Relaxed structures from a DFT study of these cases:
- the reaction Sc* + F* + NH3(g) → Sc(NH2)* + HF(g) at a top Sc atom (originally bonded to 5 F) on ScF3(100) at its fivefold site
- the reaction Sc(NH2)* + 2 F* → Sc vacancy + ScF2(NH2)(g) at a top Sc atom (originally bonded to 5 F) on ScF3(100) at its fivefold site
- the reaction Sc* + 3 F* → Sc vacancy + ScF3(g) at a top Sc atom (originally bonded to 5 F) on ScF3(100) at its fivefold site
- the reaction Sc* + 3 F* + NH3(g) → Sc vacancy + ScF2(NH2)(g) + HF(g) at a top Sc atom (originally bonded to 5 F) on ScF3(100) at its fivefold site
- the etch reaction ScF3(s) + NH3(g) → ScF2(NH2)(g) + HF(g) of bulk ScF3 (Pm-3m)
- a top Sc atom (originally bonded to 5 F) carrying 1 NH2 (the surface has 1 F fewer) on ScF3(100) at its fivefold site

They can include metastable forms and reference structures, such as a clean host or a free molecule. Learned potentials proposed many of the starting structures, and made any amorphous part.

A slab (89 F, 2 H, 1 N and 30 Sc atoms), relaxed in r2SCAN+rVV10 with the first 35 atoms held:
122
Lattice="12.7155 0 0 0 12.7155 0 0 0 32.5" pbc="T T F"
F 8.837 1.39 6.002
F 1.21 3.934 6.002
F 6.298 6.477 6
F 11.379 9.02 6.001
F 3.749 11.561 6.002
Sc 8.912 1.263 7.825
Sc 1.282 3.806 7.824
Sc 6.368 6.349 7.822
Sc 11.455 8.892 7.823
Sc 3.825 11.435 7.824
F 10.866 0.598 7.906
F 0.639 1.844 7.917
F 3.237 3.141 7.907
F 5.725 4.387 7.915
F 8.323 5.684 7.906
F 10.812 6.931 7.918
F 0.694 8.227 7.903
F 3.183 9.474 7.919
F 5.78 10.771 7.904
F 8.268 12.017 7.918
F 4.487 0.663 8.087
F 6.963 1.904 8.101
F 9.573 3.205 8.089
F 12.049 4.447 8.099
F 1.943 5.748 8.091
F 4.419 6.989 8.096
F 7.029 8.292 8.088
F 9.506 9.533 8.1
F 12.117 10.835 8.087
F 1.877 12.076 8.102
Sc 0.005 0.001 8.293
Sc 5.091 2.544 8.293
Sc 10.177 5.087 8.293
Sc 2.548 7.63 8.292
Sc 7.634 10.173 8.293
F 8.971 1.157 9.981
F 1.348 3.695 9.986
F 6.412 6.236 9.976
F 11.509 8.787 9.974
F 3.926 11.318 9.977
F 12.633 0.161 10.197
F 4.974 2.688 10.205
F 10.126 5.229 10.207
F 2.48 7.741 10.212
F 7.535 10.31 10.207
F 1.892 12.067 11.83
F 6.976 1.898 11.89
Sc 1.292 3.798 11.94
Sc 6.368 6.35 11.93
Sc 11.438 8.893 11.925
Sc 3.802 11.444 11.927
F 4.44 0.638 12.037
Sc 8.903 1.264 11.961
F 9.56 3.185 12.003
F 12.097 4.445 12.024
F 1.912 5.719 12.049
F 4.445 6.98 12.042
F 6.977 8.271 11.972
F 9.518 9.515 12.01
F 12.065 10.811 12.002
F 10.819 0.62 12.142
F 0.648 1.899 12.222
F 3.192 3.177 12.222
F 5.738 4.453 12.21
F 8.273 5.726 12.188
F 10.826 6.995 12.197
F 0.63 8.271 12.194
F 3.188 9.536 12.194
F 8.28 12.062 12.201
Sc 0.008 12.704 12.229
Sc 5.112 2.533 12.265
Sc 10.187 5.074 12.266
Sc 2.544 7.626 12.275
Sc 7.615 10.169 12.264
F 5.7 10.822 12.253
F 8.685 1.448 13.964
F 1.251 3.869 14.021
F 6.349 6.502 14.005
F 11.384 9.048 14.005
F 3.57 11.601 14.005
F 0.444 12.434 14.149
F 5.233 2.419 14.223
F 10.269 5.027 14.222
F 2.564 7.565 14.239
F 7.633 9.99 14.217
F 10.962 0.685 14.866
Sc 9.199 1.174 15.889
Sc 1.373 3.796 15.931
Sc 6.39 6.369 15.919
Sc 11.402 8.918 15.915
Sc 3.664 11.515 15.924
F 8.452 12.026 15.963
Sc 12.475 0.084 16.055
F 3.228 3.137 16.138
F 5.815 4.476 16.131
F 8.272 5.737 16.148
F 10.866 7.031 16.146
F 5.573 10.852 16.087
F 9.725 3.09 16.176
F 4.509 6.974 16.241
F 0.575 8.33 16.179
F 3.119 9.62 16.167
F 4.42 0.596 16.266
F 7.243 1.8 16.305
F 0.608 1.93 16.25
F 12.228 4.44 16.279
F 1.955 5.659 16.261
F 6.964 8.225 16.344
F 9.537 9.468 16.295
Sc 7.561 10.213 16.33
F 11.962 10.836 16.295
Sc 5.292 2.48 16.355
Sc 10.238 5.057 16.353
Sc 2.545 7.642 16.372
F 1.789 12.127 16.444
N 10.801 0.601 17.401
H 10.982 1.388 18.022
H 10.499 12.559 18.011
F 7.568 10.452 18.149
F 5.157 2.595 18.178
F 10.202 5.09 18.188
F 2.511 7.707 18.202

A slab (89 F, 2 H, 1 N and 30 Sc atoms), relaxed in r2SCAN+rVV10 with the first 35 atoms held:
122
Lattice="12.7155 0 0 0 12.7155 0 0 0 32.5" pbc="T T F"
F 8.837 1.39 6.002
F 1.21 3.934 6.002
F 6.298 6.477 6
F 11.379 9.02 6.001
F 3.749 11.561 6.002
Sc 8.912 1.263 7.825
Sc 1.282 3.806 7.824
Sc 6.368 6.349 7.822
Sc 11.455 8.892 7.823
Sc 3.825 11.435 7.824
F 10.866 0.598 7.906
F 0.639 1.844 7.917
F 3.237 3.141 7.907
F 5.725 4.387 7.915
F 8.323 5.684 7.906
F 10.812 6.931 7.918
F 0.694 8.227 7.903
F 3.183 9.474 7.919
F 5.78 10.771 7.904
F 8.268 12.017 7.918
F 4.487 0.663 8.087
F 6.963 1.904 8.101
F 9.573 3.205 8.089
F 12.049 4.447 8.099
F 1.943 5.748 8.091
F 4.419 6.989 8.096
F 7.029 8.292 8.088
F 9.506 9.533 8.1
F 12.117 10.835 8.087
F 1.877 12.076 8.102
Sc 0.005 0.001 8.293
Sc 5.091 2.544 8.293
Sc 10.177 5.087 8.293
Sc 2.548 7.63 8.292
Sc 7.634 10.173 8.293
F 9.007 1.139 9.973
F 1.382 3.684 9.975
F 6.441 6.213 9.971
F 11.537 8.801 9.972
F 3.89 11.326 9.974
F 12.618 0.121 10.214
F 4.962 2.7 10.209
F 10.064 5.218 10.202
F 2.467 7.768 10.207
F 7.553 10.328 10.203
Sc 8.896 1.262 11.928
F 6.973 1.879 11.861
Sc 1.29 3.803 11.928
F 12.08 4.417 11.915
Sc 6.377 6.345 11.923
F 6.99 8.266 11.94
Sc 11.459 8.89 11.926
Sc 3.821 11.437 11.927
F 4.432 0.646 12.01
F 9.536 3.181 12.018
F 1.908 5.723 12.003
F 4.452 6.963 11.969
F 9.536 9.512 11.978
F 12.065 10.814 12.047
F 1.893 12.047 11.989
F 10.849 6.983 12.136
F 0.675 1.895 12.186
F 5.757 4.443 12.221
F 8.28 5.731 12.238
F 0.653 8.283 12.22
F 3.217 9.527 12.202
F 5.73 10.826 12.214
F 8.3 12.062 12.214
F 10.804 0.658 12.27
Sc 5.108 2.531 12.273
F 3.194 3.193 12.291
Sc 10.197 5.075 12.255
Sc 2.562 7.617 12.267
Sc 7.638 10.154 12.258
Sc 0.002 12.711 12.284
F 8.646 1.455 13.957
F 1.091 3.961 13.981
F 6.281 6.544 13.987
F 11.349 8.961 13.995
F 3.734 11.587 13.988
F 5.341 2.37 14.225
F 10.358 5.05 14.203
F 2.649 7.484 14.219
F 7.68 9.924 14.201
F 0.085 12.625 14.243
F 3.177 3.152 15.833
Sc 8.921 1.248 15.869
Sc 1.306 3.798 15.886
Sc 6.4 6.364 15.896
Sc 11.472 8.881 15.911
Sc 3.832 11.432 15.898
F 8.293 12.063 15.852
F 9.567 3.131 16.049
F 8.287 5.755 16.003
F 5.86 4.459 16.126
F 0.633 8.236 16.059
F 3.229 9.55 16.09
F 5.698 10.77 16.071
F 10.786 0.609 16.173
F 0.693 1.929 16.186
F 10.882 7.014 16.244
F 4.52 0.547 16.282
F 12.175 4.417 16.335
Sc 10.214 5.056 16.339
F 1.961 5.628 16.294
F 4.536 6.93 16.294
F 9.612 9.485 16.283
Sc 7.662 10.161 16.325
F 12.115 10.725 16.251
F 1.991 12.048 16.302
Sc 5.122 2.529 16.357
Sc 2.58 7.6 16.363
F 7.014 8.193 16.38
Sc 0.024 12.695 16.4
N 7.179 1.794 16.964
H 6.899 1.013 17.561
H 7.422 2.537 17.623
F 4.674 2.781 18.123
F 7.627 10.541 18.12
F 12.672 0.011 18.225
F 9.94 4.99 18.152
F 2.482 7.773 18.181

A slab (89 F, 2 H, 1 N and 30 Sc atoms), relaxed in r2SCAN+rVV10 with the first 35 atoms held:
122
Lattice="12.7155 0 0 0 12.7155 0 0 0 32.5" pbc="T T F"
F 8.837 1.39 6.002
F 1.21 3.934 6.002
F 6.298 6.477 6
F 11.379 9.02 6.001
F 3.749 11.561 6.002
Sc 8.912 1.263 7.825
Sc 1.282 3.806 7.824
Sc 6.368 6.349 7.822
Sc 11.455 8.892 7.823
Sc 3.825 11.435 7.824
F 10.866 0.598 7.906
F 0.639 1.844 7.917
F 3.237 3.141 7.907
F 5.725 4.387 7.915
F 8.323 5.684 7.906
F 10.812 6.931 7.918
F 0.694 8.227 7.903
F 3.183 9.474 7.919
F 5.78 10.771 7.904
F 8.268 12.017 7.918
F 4.487 0.663 8.087
F 6.963 1.904 8.101
F 9.573 3.205 8.089
F 12.049 4.447 8.099
F 1.943 5.748 8.091
F 4.419 6.989 8.096
F 7.029 8.292 8.088
F 9.506 9.533 8.1
F 12.117 10.835 8.087
F 1.877 12.076 8.102
Sc 0.005 0.001 8.293
Sc 5.091 2.544 8.293
Sc 10.177 5.087 8.293
Sc 2.548 7.63 8.292
Sc 7.634 10.173 8.293
F 9.002 1.207 9.973
F 1.332 3.707 9.976
F 6.455 6.297 9.973
F 11.522 8.784 9.973
F 3.919 11.332 9.973
F 12.624 0.148 10.205
F 4.999 2.639 10.202
F 10.103 5.182 10.217
F 2.458 7.765 10.207
F 7.516 10.21 10.214
Sc 8.915 1.259 11.933
Sc 1.283 3.813 11.93
Sc 6.368 6.358 11.929
Sc 11.454 8.896 11.926
Sc 3.828 11.443 11.925
F 1.91 12.069 11.925
F 4.459 0.641 12.042
F 6.994 1.899 11.996
F 12.076 4.432 12.026
F 1.902 5.736 12.013
F 4.451 6.993 11.971
F 9.527 9.503 11.997
F 12.074 10.818 12.001
F 8.3 12.061 12.017
F 9.529 3.179 12.105
F 5.754 4.444 12.088
F 10.827 0.653 12.237
F 0.665 1.909 12.197
F 3.186 3.196 12.176
F 8.277 5.749 12.208
F 10.845 6.987 12.189
F 0.643 8.284 12.226
F 6.989 8.273 12.17
F 3.205 9.539 12.181
F 5.728 10.822 12.244
Sc 5.099 2.547 12.262
Sc 10.181 5.083 12.29
Sc 2.556 7.631 12.271
Sc 7.645 10.183 12.287
Sc 0.021 12.711 12.259
F 8.743 1.179 13.979
F 1.244 3.944 14
F 6.213 6.309 13.984
F 11.352 9.039 13.989
F 3.682 11.569 13.991
F 5.105 2.541 14.217
F 2.653 7.533 14.226
F 7.797 10.341 14.247
F 0.204 12.566 14.203
F 10.232 5.004 14.25
F 10.827 0.64 15.844
Sc 8.936 1.299 15.911
Sc 1.291 3.845 15.918
Sc 6.371 6.384 15.896
F 7.028 8.245 15.916
Sc 11.46 8.921 15.901
Sc 3.817 11.481 15.904
F 7.043 1.912 16.119
F 0.701 1.954 16.113
F 10.843 7.05 16.132
F 0.621 8.289 16.069
F 3.248 9.591 16.12
F 5.719 10.921 16.124
F 4.432 0.624 16.198
F 3.153 3.222 16.212
F 5.747 4.518 16.214
F 8.235 5.741 16.164
Sc 0.016 0.018 16.326
F 9.572 3.133 16.34
F 12.152 4.441 16.292
F 1.926 5.695 16.264
F 4.539 7.015 16.337
F 9.622 9.565 16.321
F 12.105 10.764 16.254
Sc 5.114 2.569 16.365
Sc 10.191 5.102 16.404
Sc 2.572 7.653 16.373
Sc 7.645 10.19 16.39
F 1.977 12.065 16.389
N 8.406 12.244 16.968
H 9.203 11.954 17.539
H 7.683 12.479 17.651
F 12.406 0.16 18.126
F 5.17 2.496 18.196
F 10.165 5.241 18.225
F 2.442 7.778 18.192
F 7.37 9.786 18.163

A slab (89 F, 2 H, 1 N and 30 Sc atoms), relaxed in r2SCAN+rVV10 with the first 35 atoms held:
122
Lattice="12.7155 0 0 0 12.7155 0 0 0 32.5" pbc="T T F"
F 8.837 1.39 6.002
F 1.21 3.934 6.002
F 6.298 6.477 6
F 11.379 9.02 6.001
F 3.749 11.561 6.002
Sc 8.912 1.263 7.825
Sc 1.282 3.806 7.824
Sc 6.368 6.349 7.822
Sc 11.455 8.892 7.823
Sc 3.825 11.435 7.824
F 10.866 0.598 7.906
F 0.639 1.844 7.917
F 3.237 3.141 7.907
F 5.725 4.387 7.915
F 8.323 5.684 7.906
F 10.812 6.931 7.918
F 0.694 8.227 7.903
F 3.183 9.474 7.919
F 5.78 10.771 7.904
F 8.268 12.017 7.918
F 4.487 0.663 8.087
F 6.963 1.904 8.101
F 9.573 3.205 8.089
F 12.049 4.447 8.099
F 1.943 5.748 8.091
F 4.419 6.989 8.096
F 7.029 8.292 8.088
F 9.506 9.533 8.1
F 12.117 10.835 8.087
F 1.877 12.076 8.102
Sc 0.005 0.001 8.293
Sc 5.091 2.544 8.293
Sc 10.177 5.087 8.293
Sc 2.548 7.63 8.292
Sc 7.634 10.173 8.293
F 8.983 1.14 9.979
F 1.399 3.68 9.976
F 6.424 6.233 9.98
F 11.527 8.787 9.989
F 3.873 11.324 9.976
F 12.633 0.111 10.217
F 4.959 2.697 10.206
F 10.079 5.273 10.19
F 2.446 7.773 10.205
F 7.587 10.328 10.205
F 12.091 4.499 11.792
Sc 8.889 1.268 11.934
F 6.985 1.94 11.917
Sc 1.269 3.817 11.925
F 4.467 7.039 11.906
Sc 11.473 8.888 11.944
Sc 3.827 11.44 11.93
F 4.481 0.631 11.979
F 9.594 3.168 11.976
F 1.966 5.708 12.026
Sc 6.372 6.349 11.954
F 7.077 8.248 11.967
F 9.579 9.583 12.023
F 1.916 12.114 12.038
F 8.261 5.633 12.133
F 12.134 10.795 12.063
F 10.781 0.6 12.246
F 0.599 1.927 12.189
F 5.687 4.457 12.214
Sc 10.192 5.078 12.208
F 10.773 7.007 12.218
F 0.643 8.212 12.216
F 3.152 9.557 12.213
F 5.72 10.765 12.183
F 8.239 12.095 12.233
Sc 0 0.004 12.286
Sc 5.082 2.541 12.264
F 3.148 3.143 12.296
Sc 2.579 7.62 12.265
Sc 7.649 10.156 12.258
F 8.728 1.519 13.983
F 0.983 4.009 13.983
F 6.186 6.545 13.981
F 11.459 8.949 14.027
F 3.819 11.595 13.998
F 10.662 4.825 14.129
F 5.236 2.349 14.216
F 2.72 7.492 14.22
F 7.709 9.991 14.203
F 0.046 12.67 14.252
F 8.514 5.921 14.809
Sc 8.913 1.288 15.9
F 3.051 3.217 15.874
Sc 1.161 3.891 15.896
Sc 6.739 6.275 15.867
Sc 11.601 8.887 15.938
Sc 3.886 11.454 15.91
F 8.353 12.095 15.891
F 6.043 4.392 15.97
Sc 9.985 5.194 15.997
F 0.743 8.225 16.14
F 3.328 9.553 16.113
F 5.77 10.825 16.115
F 10.789 0.688 16.249
F 0.603 2.007 16.196
F 9.48 3.243 16.164
F 2.014 12.07 16.243
F 4.487 0.594 16.332
Sc 5.058 2.602 16.321
F 1.929 5.676 16.284
F 4.774 6.863 16.279
F 10.843 7.022 16.255
F 7.224 8.168 16.291
F 9.731 9.528 16.269
Sc 7.748 10.156 16.318
F 12.182 10.749 16.267
Sc 0.048 0.022 16.396
F 11.988 4.524 16.41
Sc 2.81 7.555 16.351
N 7.117 1.789 16.928
F 8.344 5.621 17.15
H 6.818 0.985 17.482
H 7.311 2.517 17.617
F 4.691 2.971 18.086
F 7.711 10.466 18.127
F 0.054 0.056 18.225
F 2.699 7.695 18.171

A molecule (2 F, 2 H, 1 N and 1 Sc atoms), relaxed in r2SCAN+rVV10:
6
pbc="F F F"
Sc 0.645 0.597 -0.183
F 1.397 0.572 -1.876
F 1.152 1.78 1.15
N -0.776 -0.715 0.222
H -1.272 -0.819 1.099
H -1.145 -1.414 -0.412
